Relaxed structures from a DFT study of these cases:
- an O vacancy with added F near the interface of SiO2 on the polar faces of GaN
- an O vacancy near the interface of SiO2 on the polar faces of GaN

They can include metastable forms and reference structures, such as a clean host or a free molecule. Learned potentials proposed many of the starting structures, and made any amorphous part.

A periodic cell (FGa79H6N75O72Si33, charge -1), relaxed in HSE06:
266
Lattice="11.4786 0 0 -0.4415 11.4701 0 0.483 -0.349 25.1699" pbc="T T T"
N 2.374 8.866 0.431
N 8.559 7.192 0.539
N 4.619 11.176 0.618
N 5.588 8.12 0.696
N 9.532 4.202 0.836
N 3.324 5.822 0.771
N 0.218 6.493 0.788
N 10.762 9.585 0.847
N 1.909 0.472 0.863
N 10.361 1.212 0.929
N 7.27 1.984 0.901
N 4.204 2.777 0.897
N 1.122 3.496 0.901
N 7.769 10.421 0.894
N 6.417 5.034 1.088
Ga 4.163 9.381 1.167
Ga 3.756 0.958 1.31
Ga 1.973 7.107 1.305
Ga 10.333 7.744 1.261
Ga 1.095 10.099 1.329
Ga 6.783 0.188 1.393
Ga 5.966 3.305 1.44
Ga 2.89 4.048 1.449
Ga 8.154 5.464 1.435
Ga 5.132 6.301 1.351
Ga 7.359 8.57 1.384
Ga 0.616 1.738 1.511
Ga 9.037 2.458 1.497
Ga 11.258 4.762 1.466
Ga 9.512 10.919 1.513
N 4.168 9.364 3.206
N 3.734 0.943 3.314
N 5.044 6.35 3.348
N 1.969 7.095 3.284
N 10.335 7.816 3.27
N 7.296 8.576 3.328
N 1.095 10.104 3.295
N 6.819 0.166 3.358
N 0.649 1.719 3.437
N 9.029 2.47 3.441
N 5.939 3.213 3.426
N 2.858 4.024 3.387
N 11.249 4.758 3.404
N 8.205 5.543 3.4
N 9.495 10.883 3.44
Ga 6.384 5.043 3.9
Ga 0.202 6.571 3.935
Ga 5.493 8.11 3.932
Ga 2.437 8.86 3.933
Ga 4.603 11.127 3.934
Ga 1.982 0.418 3.957
Ga 7.248 1.951 4.017
Ga 4.178 2.72 3.989
Ga 1.104 3.504 4.024
Ga 9.477 4.262 4.035
Ga 3.304 5.827 3.954
Ga 8.607 7.31 4.003
Ga 10.818 9.576 3.959
Ga 7.706 10.366 3.983
Ga 10.363 1.203 4.05
N 1.963 0.418 5.923
N 6.378 5.041 5.909
N 3.299 5.806 5.909
N 0.2 6.563 5.909
N 5.504 8.102 5.913
N 2.425 8.866 5.902
N 10.818 9.593 5.92
N 7.709 10.366 5.944
N 4.613 11.128 5.914
N 10.364 1.195 6.001
N 7.253 1.953 5.964
N 4.155 2.729 5.951
N 1.077 3.493 5.961
N 9.454 4.264 5.979
N 8.584 7.321 5.958
Ga 3.726 0.933 6.534
Ga 5.936 3.264 6.539
Ga 2.84 4.035 6.543
Ga 11.226 4.772 6.548
Ga 5.068 6.309 6.549
Ga 1.981 7.077 6.513
Ga 6.822 0.168 6.561
Ga 0.667 1.704 6.582
Ga 9.013 2.474 6.57
Ga 8.116 5.537 6.593
Ga 10.347 7.828 6.563
Ga 7.259 8.591 6.585
Ga 4.185 9.351 6.569
Ga 1.09 10.115 6.568
Ga 9.485 10.855 6.561
N 1.99 7.079 8.447
N 6.83 0.168 8.521
N 3.713 0.936 8.489
N 8.997 2.468 8.508
N 5.92 3.26 8.501
N 2.805 4.052 8.484
N 11.203 4.759 8.493
N 5.064 6.307 8.527
N 10.329 7.829 8.512
N 4.192 9.345 8.548
N 1.082 10.119 8.549
N 9.498 10.847 8.517
N 0.675 1.704 8.561
N 8.101 5.531 8.575
N 7.264 8.588 8.551
Ga 4.126 2.76 9.04
Ga 0.223 6.56 9.023
Ga 10.334 1.192 9.062
Ga 7.225 1.972 9.135
Ga 1.063 3.53 9.141
Ga 9.439 4.242 9.148
Ga 2.402 8.827 9.142
Ga 4.612 11.164 9.103
Ga 1.994 0.412 9.194
Ga 6.327 5.017 9.235
Ga 3.294 5.814 9.162
Ga 8.575 7.31 9.2
Ga 5.525 8.055 9.203
Ga 10.808 9.576 9.209
Ga 7.732 10.37 9.173
N 4.05 2.788 10.924
N 0.269 6.558 10.896
N 10.337 1.199 10.974
N 7.181 1.972 11.09
N 9.418 4.21 11.098
N 3.295 5.812 11.083
N 2.433 8.837 11.095
N 7.784 10.393 11.114
N 4.581 11.187 11.065
N 0.99 3.528 11.156
N 8.562 7.293 11.183
N 5.534 8.079 11.229
N 10.836 9.507 11.208
N 1.999 0.431 11.289
N 6.264 4.985 11.258
Ga 0.59 1.698 11.48
Ga 4.191 9.385 11.461
Ga 11.152 4.887 11.626
Ga 6.841 0.173 11.7
Ga 3.817 1.077 11.727
Ga 8.98 2.417 11.711
Ga 5.776 3.144 11.701
Ga 10.394 7.64 11.668
Ga 9.569 10.892 11.733
Ga 2.806 4.052 11.76
Ga 8.07 5.471 11.764
Ga 1.957 7.033 11.78
Ga 7.315 8.644 11.882
Ga 1.114 10.047 11.898
Ga 4.961 6.305 11.972
O 10.648 6.04 13.102
O 4.862 2.024 13.185
H 2.805 3.952 13.286
H 1.753 6.887 13.288
O 10.685 -0.039 13.361
O 8.856 1.871 13.431
O 6.07 11.164 13.384
O 8.184 5.318 13.554
O 1.353 9.611 13.628
O 7.434 8.93 13.681
O 4.745 6.41 13.798
Si 9.664 0.788 14.318
Si 9.598 5.55 14.263
Si 6.936 10.287 14.417
Si 4.887 2.36 14.796
O 5.985 3.565 14.899
O 10.091 4.176 14.935
Si 2.235 9.406 14.94
O 3.349 10.6 14.934
O 3.064 8.021 15.012
O 8.201 11.167 14.959
Si 3.864 6.622 15.138
O 3.437 2.843 15.322
O 2.766 5.408 15.274
O 9.575 6.736 15.362
O 10.502 1.595 15.451
O 0.911 3.413 15.645
O 5.878 10.071 15.636
O 5.334 1.095 15.683
Si 10.82 3.114 15.908
Si 2.412 3.96 15.9
Si 4.577 10.988 15.921
O 7.293 5.736 16.051
Si 6.694 4.223 16.2
O 1.316 9.497 16.249
Si 8.425 6.838 16.485
O 4.706 6.673 16.564
O 7.823 3.202 16.716
O 8.012 8.397 16.673
O 10.274 9.777 16.828
O 5.537 4.34 17.331
O 10.277 3.262 17.447
Si 0.272 9.47 17.449
O 4.1 10.732 17.435
O 2.502 4.094 17.483
Si 8.809 9.556 17.49
O 7.86 10.848 17.694
Si 5.176 5.827 17.892
O 8.997 6.396 17.927
Si 8.755 3.108 18.046
O 0.319 8.026 18.199
O 0.681 10.639 18.497
O 6.503 6.304 18.735
O 8.493 1.71 18.794
Si 4.699 -0.203 18.949
Si 2.605 4.811 18.908
O 3.946 5.725 18.931
Si 7.82 0.256 18.98
O 9.188 9.126 19.011
O 6.226 0.302 19.119
O 3.76 1.11 19.123
O 8.315 4.258 19.099
Si 8.039 5.858 19.127
O 1.326 5.755 19.21
Si 0.828 7.261 19.538
O 2.709 3.571 19.918
O 3.855 10.031 19.928
Si 0.973 -0.237 19.995
O 1.354 1.331 20.055
Si 2.843 1.984 20.144
O 2.097 8.069 20.107
O 7.933 11.01 20.33
Si 9.214 10.035 20.356
O 8.52 6.507 20.519
O 10.494 11.006 20.474
O 11.097 7.178 20.628
Si 2.711 9.357 20.874
O 1.525 10.459 21.004
Si 9.649 7.342 21.334
O 9.235 8.903 21.488
O 3.533 1.878 21.575
Ga 6.159 3.888 22.212
O 5.021 -0.24 22.301
O 3.103 8.824 22.351
Si 4.581 1.269 22.624
O 9.674 6.842 22.88
O 5.845 2.11 23.021
O 5.383 8.913 23.531
O 11.246 4.523 23.605
O 7.018 6.532 23.636
O 1.146 7.597 23.58
O 1.055 1.107 23.733
O 9.754 2.301 23.734
O 2.396 4.884 23.686
F 4.077 6.81 23.696
O 7.663 -0.211 23.841
O 5.041 4.386 23.767
Si 2.311 8.668 23.768
Ga 5.483 10.719 23.766
O 9.786 10.653 23.81
O 8.669 4.717 23.914
O 7.92 8.698 23.936
O 1.66 10.161 23.885
O 3.631 1.017 23.965
Ga 0.902 5.851 24.012
Si 8.606 6.335 23.989
Ga 10.795 0.884 24.131
Si 6.451 7.953 24.144
Si 9.971 3.807 24.215
Si 3.852 5.285 24.165
Si 2.268 0.244 24.279
Si 8.332 10.218 24.294
H 7.763 1.631 25.047
H 4.754 2.522 25.048
H 1.603 3.148 25.047
H 11.188 9.336 25.001
